{"formula": "Al2SSe2", "sg": "Imm2", "case": "neutral S interstitial, 45-atom cell", "xc": "HSE06 hybrid DFT", "calculated largest energy gap near the Fermi level [eV]": 3.149, "calculated energy gap between occupied and unoccupied states [eV]": 3.149}